We ran r2SCAN on In on Zn's site at the Se core of the 30° Shockley partial in ZnSe (zinc selenide) in F-43m, cubic (b = 1/6⟨112⟩, ξ ∥ ⟨110⟩, slip plane (111), lowest-energy core configuration found, one defect every 16.0 Å along the line) and found that its nearest-neighbour distance of In in the bulk, charge state +1 is 2.59 Å and its net charge on the indium atom from Löwdin population analysis, for the bulk defect with total charge +1 is 0.41 e.
When AlH(CH<sub>3</sub>)<sub>2</sub>* dissociation to AlH(CH<sub>3</sub>)* and CH<sub>3</sub>* on the Al-terminated Al<sub>3</sub>Ta(110) surface at a precoverage of 5.7 I nm⁻² (in-plane cell area 1.4 nm²) is calculated with harmonic transition-state theory on rev-vdW-DF2 (remark: this method missed its lab check on clean surfaces' barriers; an adsorbed state may be short-lived; the layer rearranges into a higher form than its reference, and a lower one may exist; only an estimate, as no saddle converged; further bonds break past the saddle), the log10(k<sub>1</sub>/s⁻¹), forward step, T = 200 °C is 8.2, the log10(k<sub>1</sub>/s⁻¹), forward step, T = 300 °C is 8.7 and the log10(k<sub>1</sub>/s⁻¹), forward step, T = 400 °C is 9.1.
When a La substitutional on Hf paired with a Zr substitutional on Hf in monoclinic hafnium oxide (charge +2, spin 3/2, about C1 symmetry, nucleus: Hf with 7 O at 2.00 to 2.30 Å, 7.45 Å from the atom with the most spin) is calculated with HSE06, the Voronoi spin population of the atom is -0.013 electrons, the PAW-sphere s spin population of the atom is -0.001 electrons and the d-orbital spin population in the atom's PAW sphere is -0.013 electrons.
When a Ga atom (neighbours O at 1.79, 1.85, 1.86 and 1.90 Å; nearest metal Ga at 2.77 Å) in amorphous gallium zinc oxide with an atomic Ga:Zn ratio of 1:2 (melt-quench model no. 6, without defects) is calculated with r2SCAN (remark: not checked against measurements; a learned potential made the glass), the Ga 1s binding energy shift in the initial-state approximation, relative to the Ga mean in the pristine film is -0.19 eV.
When silicon at a Σ7 (321)[-111] symmetrical tilt grain boundary in face-centered cubic copper (on Cu sites, solute coverage 1.05 atoms/nm²) is calculated with PBEsol + Landauer transport (remark: the same calculation in r2SCAN missed its lab check on pure metals' clean boundaries; may not be converged), the Δγ<sub>GB</sub> (specific resistance change from the clean GB) is 0.023 fΩ m², the Sharvin-corrected specific resistance is 0.178 fΩ m², the average electron reflection coefficient is 16.9 % and the Landauer conductance divided by cross-sectional area is 0.9515 ×10¹⁵ S/m².
We ran PBEsol on HSE06 geometries on a Ca substitutional on Ga paired with a Mg substitutional on Ga in wurtzite gallium nitride in P6<sub>3</sub>mc, hexagonal (charge 0, spin 1, about C1 symmetry, nucleus: Ga with 4 N at 1.92 to 1.96 Å, 4.02 Å from the atom with the most spin) and found that its ⁶⁹Ga nuclear quadrupole coupling eQV_zz/h is 12.4 MHz and its Voronoi spin population of the atom is -0.001 electrons.
We ran LAK on r²SCAN geometries on 4H-SiC (P63mc) with a substitutional V concentration of 3.0×10²¹/cm³ (6.25% of Si lattice sites) (periodic array of neutral dopants, site beside 4 C (quasi-cubic), at the undoped r2SCAN lattice, no spin-orbit coupling) (remark: not checked against measurements) and found that its total spin moment per impurity is 1 μB, its V local moment is 0.99 μB and its magnetization on the sites adjacent to V is -0.12 μB.
When Ruddlesden-Popper Sr<sub>4</sub>Ti<sub>3</sub>O<sub>10</sub> with 4 Sr replaced by Pb per 2 formula units (most stable ordering found, fully relaxed to zero stress, space group P1, a ≤ b in the undistorted Ruddlesden-Popper cell) is calculated with PBEsol (remark: not checked against measurements), the unit cell parameter a is 3.880 Å, the unit-cell dimension b is 3.979 Å, the lattice parameter c is 28.227 Å, the volume per f.u. is 217.29 Å³, the average inter-octahedral bond angle at the shared anions is 170.9 deg and the maximum angular distortion of the unit cell from 90° is 4.2 deg.
When one HF molecule in boron-doped amorphous silica (4 B per 15 Si, Si<sub>30</sub>B<sub>8</sub>O<sub>72</sub> supercell) (most favorable site in one cell, center to nearest glass atom 2.59 Å before insertion, shortest contact after insertion 1.69 Å for H–O) is calculated with PBE0-D3(BJ) on r²SCAN+rVV10 geometries (remark: not checked against measurements; the glass is a bond-switching model), the incorporation energy E<sub>inc</sub> (free-gas reference, negative means bound) is -0.45 eV.
When a Fe substitutional on Mg in ordered Mg<sub>0.25</sub>Zn<sub>0.75</sub>Se in P-43m, cubic (atomically ordered alloy) is calculated with r²SCAN with HSE06 band edges (remark: this method missed its lab check on levels), the zero-phonon energy for electron capture at a centre of charge +1 is 1.65 eV, the Franck–Condon relaxation energy on electron trapping by the +1 charge state is 0.23 eV, the mean phonon energy E<sub>ph</sub> for capture of an electron by the +1 charge state is 24 meV, the lower bound on the HR factor for electron capture at charge +1 is 9.7, the classical ΔE<sub>b</sub> for nonradiative electron capture at charge +1 is 2.19 eV and the FWHM at 300 K of the luminescence from electron capture by a centre of charge +1 is 0.27 eV.
When the reaction AlCH3(g) + H* → AlH(CH3)* (insertion in a surface bond) at a surface Si atom on 4H-SiC(11-20) with an adlayer of H (in-plane supercell area of 1.07 nm²) is calculated with transition-state theory on HSE06-D3(BJ)//r²SCAN+rVV10 with a CCSD(T) cluster correction (remark: not checked against measurements), the log10 of the pseudo-first-order rate constant (s⁻¹) for reaction of a free site with the gas at 1 Torr and 1100 °C is 0.0, the log10 of the pseudo-first-order rate constant (s⁻¹) for reaction of a free site with the gas at 1 Torr and 1350 °C is 0.5, the log10 of the pseudo-first-order rate constant (s⁻¹) for reaction of a free site with the gas at 1 Torr and 1600 °C is 0.9, the log10 k for the surface reaction of the adsorbed reactant (k in s⁻¹, 1100 °C) is 7.2, the log10 k for the surface reaction of the adsorbed reactant (k in s⁻¹, 1350 °C) is 7.9 and the log10 k for the surface reaction of the adsorbed reactant (k in s⁻¹, 1600 °C) is 8.5.
We ran r²SCAN molecular dynamics on the recoil ejection of AlCl2 from the surface of clean Al(110) + 8.9 Cl/nm² (centre-of-mass kick of 3.123 eV on AlCl2 along the outward normal, anchored by 2 Al-Cl bonds, Al 1.66 Å under the highest atom, 0.90 nm² cell, 0 K, one trajectory, fragment defined as the kicked atoms plus attached ligands, excluding any that came off) (remark: may be off, as the trajectory didn't conserve energy well) and found that its M<sub>frag</sub> (atomic spheres) at 251.86 fs is 0.00 μB, its M<sub>frag</sub> (atomic spheres) at 318.06 fs is 0.00 μB and its M<sub>frag</sub> (atomic spheres) at 582.97 fs is 0.00 μB.
We ran transition-state theory on ωB97M-V//r²SCAN+rVV10 with a CCSD(T) cluster correction on the etch step (*C)2(*CH)CH + H(g) → (*C)(*CH)CH2 + *C• (H• breaking the C-C back bond) on H-terminated diamond(100)-(2×1) with one H per dimer atom (surface area of 1.01 nm² per cell) (remark: this method missed its lab check on barriers; semilocal DFT tends to lower or remove radicals' barriers) and found that its log10 of the rate of passing over the activation barrier in s⁻¹ per available site, gas reactant at 1 Torr, 25 °C is -26.6, its log10 of the rate of passing over the activation barrier in s⁻¹ per available site, gas reactant at 1 Torr, 250 °C is -13.1 and its log10 of the rate of passing over the activation barrier in s⁻¹ per available site, gas reactant at 1 Torr, 600 °C is -5.9.
We ran ωB97X-D3(BJ) on gaseous Pt(SiHClCH3)(CH3)2Cp and found that its electric dipole moment is 2.86 D.
We ran HSE06 on Ca on Al's site next to Hf on Al's site in α-Al2O3 in R-3c (charge +1, spin 1/2, about C1 symmetry, nucleus: Al with 6 O at 1.84 to 1.97 Å, 1.87 Å from the atom with the most spin) (remark: the isotropic part lacks core polarization) and found that its aluminum-27 A-tensor principal value closest to zero is -9.79 MHz, its aluminum-27 A-tensor principal value ranked second by magnitude is -11.7 MHz and its principal ²⁷Al hyperfine coupling of largest magnitude is -12.4 MHz.
We ran r²SCAN with HSE06 band edges on a Ru substitutional on Mg in ordered Mg<sub>0.125</sub>Zn<sub>0.875</sub>Se in F-43m, cubic (alloy with ordered site occupancies, growth conditions best suited to forming the defect, μ_Ru − μ_Ru(elemental) = 0 eV, μ_Mg − μ_Mg(elemental) = -2.16 eV) (remark: not checked against measurements) and found that its ΔE<sub>f</sub>(q = +3) with the Fermi energy at the VBM is 0.86 eV, its ΔE<sub>f</sub>(q = +2) with the Fermi energy at the VBM is 0.45 eV, its ΔE<sub>f</sub>(q = +1) with the Fermi energy at the VBM is 1.10 eV, its ΔE<sub>f</sub>(q = 0) with the Fermi energy at the VBM is 2.31 eV, its ΔE<sub>f</sub>(q = -1) with the Fermi energy at the VBM is 4.22 eV and its formation energy with the Fermi level at midgap is 2.31 eV.
When Ti–O bond cleavage in Ti(OH)<sub>3</sub>-OTi(OH)<sub>3</sub> (a cluster model of TiO<sub>2</sub>) by F⁻ in aqueous solution (no further explicit waters, etchant at 1 mol/L, a path on which the metal first binds the new group) is calculated with ωB97M-V/C-PCM//B3LYP-D4 (remark: this method missed its lab check; the change with temperature is unreliable; the metal has fewer neighbors than in many solids, so may react far more easily than its film; the metal may hold too few waters; with so few waters the barrier may be far off; ωB97M-V's barriers on metals are below measured ones; forms with a further bridge, which can be much lower, were left out), the log₁₀(k<sub>TST</sub>/s⁻¹) per bond (80 °C, [etchant] = 1 M) is 5.6.
We ran LDA on PBEsol geometries on randomly placed Re atoms on Ru sites in Ru (ruthenium) in P6<sub>3</sub>/mmc, hexagonal (25.0 for every 100 atomic sites of the perfect crystal) and found that its density of states at the Fermi level is 0.77 states/(eV atom).
When the reaction Sr-O + HCl → Sr-Cl + H-O of one molecule with one Sr-O bond in amorphous SrTiO3 (at one 2.44 Å bond picked for a low product, with the attacked Sr bonded to 7 O, and the leaving O to 1 Ti and 3 Sr at angles of 100°, 105° and 111° to the bond) is calculated with r²SCAN+rVV10 (remark: this method missed its lab check on reaction energies; a learned potential made the glass; other bonds change too; the search is unsure in glasses with a metal; the molecule splits at another bond first; the attacked bond doesn't fully break), the energy of reaction from the separated gas molecule and glass, negative when energetically favored is -2.09 eV.
When the etch step (*O)2SiF2 + CF3(g) → (*O)SiF2(CF3) + *O• (CF3• breaking the Si-O back bond, from the Si side; once the site has reacted with 1 HF) on α-cristobalite SiO<sub>2</sub>(101) with a surface F concentration of 4.9 × 10¹⁴ atoms/cm² (simulation cell of 1.63 nm²) is calculated with rev-vdW-DF2//r²SCAN+rVV10 (remark: r2SCAN+rVV10 missed its lab check on barriers; a lower path may exist; semilocal DFT tends to lower or remove radicals' barriers), the activation energy from the adsorbed state is 2.32 eV, the barrier height relative to the separated reactants is 2.16 eV, the reverse activation energy is 0.11 eV and the overall barrier height (largest energy of any state relative to any preceding state) is 2.32 eV.
When interstitial hydrogen in amorphous indium gallium zinc oxide (In:Ga:Zn = 2:1:3) (averaged across sites) is calculated with r²SCAN + transition-state theory (remark: a learned potential made the glass; not checked against measurements; leaves out hops that are too fast for the theory, which lowers the mean), the common logarithm of the proton jump frequency in s⁻¹ from one O to another over the lowest barrier, charge state +1, at 250 °C is 8.4 and the common logarithm of the proton jump frequency in s⁻¹ from one O to another over the lowest barrier, charge state +1, at 400 °C is 9.4.
We ran harmonic transition-state theory on RPBE//rev-vdW-DF2 on Rh(CH<sub>2</sub>CHCH<sub>2</sub>)(CO)<sub>2</sub>* → Rh(CH<sub>2</sub>CHCH)(CO)<sub>2</sub>* + H* on Al/Rh-terminated RhAl(110) with 4.0 preadsorbed C<sub>2</sub>H<sub>5</sub> per nm² (in-plane cell area 1.01 nm²) (remark: the barrier may be too high, as the path starts above the reactants' lowest state; the layer rearranges into a higher form than its reference, and a lower one may exist; may be too fast, as any rise to the separated fragments isn't counted) and found that its log10 of the reactive uptake coefficient at 300 °C, excluding site blocking by the layer is -23.8.
We ran PBE0-D3(BJ)//ωB97X-D3(BJ) on the gas-phase protolysis W(CH3O)Cl5 + CH3OH → W(CH3O)2Cl4 + HCl (remark: the same calculation in ωB97M-V missed its lab check on transition metals' reaction enthalpies) and found that its ΔH of reaction at 298 K is -54.5 kJ/mol.
We ran r2SCAN on cleavage through a sheet of Ir on Co sites in the (111) plane of CoSi2 in Fm-3m (fluorite-type structure, 2.05 Ir per nm² or 1 per 4 primitive cells of the plane, neutral cell, cut between atomic planes 1.53 Å apart, with Si outermost on both sides) (remark: not checked against measurements) and found that its change in relaxed work of separation per Ir atom (bulk-to-surface segregation energy, negative if embrittling) is -0.46 eV, its relative change in relaxed work of separation with respect to the pure crystal is -4.5 % and its Griffith work of fracture after relaxation (both fracture surfaces together) is 3.21 J m⁻².